First-principles data

MgO in Fm-3m, Li on Mg's site next to a vacancy of O, charge 0, spin 1/2, about C4v symmetry, nucleus: Mg with 5 O at 2.03 to 2.09 Å, with the most spin | PBEsol on HSE06 geometries | ²⁵Mg nuclear quadrupole coupling constant: 5.04 MHz | net unpaired spin inside the atomic Voronoi polyhedron: 0.145 electrons